When an O atom (bonded to 2 Ga and 2 Zn; 2.87 Å from the defect) at interstitial H (charge -1; as H on metal; nearest metals Ga at 1.7 Å, Zn at 1.8 Å, Zn at 2.1 Å, Zn at 3.3 Å and Ga at 3.7 Å) in low-density amorphous InGaZnO4 (5.53 g/cm³) is calculated with DFT-r2SCAN (remark: such values missed their lab check; a learned potential made the glass; usually not the lowest form at this charge; includes a lasting rearrangement of the glass), the C_Q (e²qQ/h) of ¹⁷O is -3.14 MHz and the electric field gradient asymmetry parameter is 0.74.

We ran DFT-r2SCAN on an O atom (bonded to 2 Ga and 1 Zn at 1.84 to 1.94 Å) in amorphous In-Ga-Zn oxide (In:Ga:Zn = 1:3:6) (defect-free, quenched sample 3) (remark: such values missed their lab check; a learned potential made the glass) and found that its C_Q (e²qQ/h) of ¹⁷O is 5.57 MHz and its electric field gradient asymmetry parameter is 0.05.

We ran r2SCAN with semicore states on an O atom (bonded to 1 In, 1 Ga and 1 Zn at 1.86 to 2.24 Å) in amorphous multicomponent oxide with In, Ga and Zn cations in a mole ratio of 1:2:1 (defect-free, melt-quenched sample 3) (remark: such values missed their lab check; a learned potential made the glass) and found that its C_Q (e²qQ/h) of ¹⁷O is 4.96 MHz.

We ran DFT-r2SCAN on an O atom (bonded to 4 In at 2.15 to 2.39 Å) in amorphous multicomponent oxide with In, Ga and Zn cations in a mole ratio of 5:1:3 (defect-free, melt-quenched sample 4) (remark: such values missed their lab check; a learned potential made the glass; the sign means little, as η is near 1) and found that its C_Q (e²qQ/h) of ¹⁷O is -2.59 MHz and its electric field gradient asymmetry parameter is 0.90.

When an O atom (bonded to 2 In and 1 Ga at 1.85 to 2.17 Å) in amorphous In-Ga-Zn oxide (In:Ga:Zn = 4:1:1) (defect-free, quenched sample 2) is calculated with HSE06 on r2SCAN geometries (remark: such values missed their lab check; a learned potential made the glass), the C_Q (e²qQ/h) of ¹⁷O is 4.68 MHz.

We ran r2SCAN with semicore states on an O atom (bonded to 2 Ga and 1 Zn at 1.82 to 1.95 Å) in amorphous multicomponent oxide with In, Ga and Zn cations in a mole ratio of 2:2:1 (defect-free, melt-quenched sample 5) (remark: such values missed their lab check; a learned potential made the glass) and found that its C_Q (e²qQ/h) of ¹⁷O is 5.58 MHz.

We ran HSE06 on r2SCAN geometries on an O atom (bonded to 1 Ga and 3 Zn; 3.09 Å from the defect) at an O vacancy (charge 0; the missing O was bonded to 1 Ga and 3 Zn; nearest metals Zn at 1.5 Å, Ga at 1.7 Å, Zn at 1.8 Å, Zn at 2.5 Å and Ga at 3.3 Å) in amorphous Ga-Zn oxide (Ga:Zn = 1:1) (remark: such values missed their lab check; a learned potential made the glass) and found that its C_Q (e²qQ/h) of ¹⁷O is -2.53 MHz.

We ran DFT-r2SCAN on an O atom (neighbours In at 2.06 Å (which has 5 O), In at 2.13 Å (4 O), In at 2.25 Å (6 O), In at 2.38 Å (5 O); 2.56 Å from the defect) at interstitial H (charge -1; as H on metal; nearest metals In at 1.9 Å, In at 2.0 Å, Ga at 3.2 Å, Ga at 3.3 Å and In at 3.3 Å) in amorphous multicomponent oxide with In, Ga and Zn cations in a mole ratio of 2:1:1 (remark: such values missed their lab check; a learned potential made the glass; usually not the lowest form at this charge) and found that its C_Q (e²qQ/h) of ¹⁷O is 1.53 MHz and its electric field gradient asymmetry parameter is 0.26.